Within r2SCAN+DMFT at 600 K, paramagnetic, AgCuO2 (No. 12) (double counting: following, bands: r2scan, kelvin: 600) is found to have a γ_DMFT per f.u. of 6.6 mJ/(mol K²).